{"formula": "Hf3S4Se2", "sg": "C2/m", "xc": "PBE+D3(BJ)", "cell length a [Å]": 13.38, "b-axis lattice constant [Å]": 3.645, "unit-cell parameter c [Å]": 8.628, "density ρ [g/cc]": 6.713, "average distance from each atom to its closest neighbor [Å]": 2.561, "lattice angle β of the conventional cell [degrees]": 105.0}
{"formula": "Ti2PbSrO6", "sg": "P4mm", "case": "Ta atom occupying a Ti lattice site, 12.5% Ta substitution", "xc": "DFT (PBE)", "cell length a [Å]": 5.602, "unit-cell parameter c [Å]": 4.076, "average nearest-neighbor distance at the 5-coordinate dopant site [Å]": 1.978, "relative change in mean atomic volume [%]": -0.920}
{"formula": "PdTa2S6", "sg": "C2/m", "case": "neutral Ta vacancy defect, pure-element reservoirs, 27-atom supercell", "xc": "PET-OMAD-S (machine-learned potential)", "remark": "doubtful: it includes the strain energy of another functional's geometry", "formation energy E_f [eV]": 6.67}
{"formula": "ordered In0.5Ga0.5As0.875P0.125", "sg": "Pm", "xc": "PET-OMAD-S+D3(BJ) (machine-learned potential)", "VRH shear modulus G [GPa]": 30.04, "aggregate Young's modulus Y (VRH) [GPa]": 77.97, "highest Gamma-point phonon wavenumber of the calculated cell [cm-1]": 341.3, "enthalpy of mixing ΔH_mix from the Amm2 end members InGaAs2 and InGaP2 [meV atom⁻¹]": 2.053, "Poisson's ratio νH in the Hill approximation": 0.298, "Vickers hardness HV from an empirical formula [GPa]": 4.537}
{"formula": "CsCl-type KI", "case": "(110) surface, film thickness 9.2 Å", "xc": "PBE0@PBE", "valence band maximum below the vacuum level [eV]": 6.06, "measured": "KI (Fm-3m): ionisation energy 7.3 eV (photoemission threshold)"}
{"formula": "CoFeAs2", "sg": "Pmn21", "case": "(100) surface, film thickness 10.2 Å", "xc": "MACE-MPA-0 (machine-learned potential)", "surface energy γ [J m-2]": 1.32}
{"formula": "ThPd2Si2", "sg": "I4/mmm", "xc": "DFT-LDA", "theoretical energy band gap [eV]": 0.00}
{"formula": "rutile TiO2", "sg": "P42/mnm", "case": "neutral interstitial H atom, 24-atom simulation cell", "xc": "DFT (r2SCAN)", "maximum atomic displacement in the host lattice [Å]": 0.241}
{"formula": "hexagonal WO3", "sg": "P6/mmm", "case": "(11-20) surface, 8.6 Å film", "xc": "DFT (PBE)", "remark": "doubtful: it includes the strain energy of another functional's geometry", "surface energy γ [J m-2]": 1.31}
{"formula": "ordered Cd0.5Mg0.125Hg0.375S0.5Se0.5", "sg": "P3m1", "xc": "DFT (PBEsol)", "formation energy per atom [eV atom⁻¹]": -0.52}
{"formula": "ordered Sn0.125Si0.375Ge0.5", "sg": "P-43m", "xc": "revPBE", "enthalpy of mixing ΔH_mix from the F-43m end members SiGe and SnGe [meV atom⁻¹]": 41.60}
{"formula": "PtSn3Te8", "sg": "P-3m1", "case": "(10-10) surface, film thickness 11.1 Å", "xc": "DFT (PBE)", "DOS within ~0.2 eV of EF [states/eV per atom]": 0.623}
{"formula": "hexagonal diamond Si", "case": "(0001) surface, film thickness: 12.6 Å, termination: H", "xc": "HSE06@PBE", "theoretical smallest direct gap [eV]": 2.025, "measured": "bulk Si (Fd-3m): smallest direct gap 3.5 eV (approximate value)"}
{"formula": "Mo3W2Ta", "sg": "Cmm2", "xc": "MACE-MPA-0 (machine-learned potential)", "VRH shear modulus G [GPa]": 119.1, "aggregate Young's modulus Y (VRH) [GPa]": 318.4}
{"formula": "FeNaAs", "sg": "P4/nmm", "case": "neutral Fe vacancy defect, pure-element reservoirs, 24-atom supercell", "xc": "r²SCAN+rVV10", "remark": "doubtful", "formation energy E_f [eV]": -2.66}
{"formula": "TiWSi2", "sg": "P-6m2", "xc": "DFT (PBE)", "bulk elastic modulus [GPa]": 170}
{"formula": "In2Ga2SbAsBi2", "sg": "R3m", "xc": "DFT (PBEsol)", "atomic volume [Å³/atom]": 31.7}
{"formula": "InBiO3", "sg": "R32", "case": "neutral interstitial O, pure-element reservoirs, 30-atom supercell", "xc": "DFT (PBEsol)", "remark": "doubtful", "formation energy E_f [eV]": 0.78}
{"formula": "hcp Tb", "case": "(0001) surface, film thickness 5.6 Å", "xc": "DFT (r2SCAN)", "magnetic moment per atom [μB per atom]": 6.96}
{"formula": "NiSi", "case": "(001)-oriented film, t ≈ 11 Å, outermost Ni atoms replaced with Pt", "xc": "DFT (PBEsol)", "vacuum work function [eV]": 4.65}
{"formula": "ordered WGe0.75Si1.25", "sg": "Cm", "case": "Mo atom occupying a W lattice site (site 2 of 4), on 1 of 12 sublattice sites", "xc": "DFT (PBE)", "remark": "doubtful: it includes the strain energy of another functional's geometry", "ΔE_sub [eV]": -0.59}
{"formula": "hexagonal CdTe", "case": "(10-10) surface, film thickness 7.9 Å", "xc": "DFT (r2SCAN)", "average distance from each atom to its closest neighbor [Å]": 2.769, "film thickness (nucleus to nucleus) [Å]": 5.918, "smallest interatomic separation [Å]": 2.725}
{"formula": "SnGe2N4", "sg": "P21/m", "xc": "SevenNet-l3i5 (machine-learned potential)", "bulk elastic modulus [GPa]": 146}
{"formula": "alpha-FeNaO2", "sg": "R-3m", "case": "(11-20) surface, film thickness 6.1 Å", "xc": "DFT (PBE)", "remark": "not the ground state; doubtful", "DOS within ~0.2 eV of EF [states/eV per atom]": 0.258}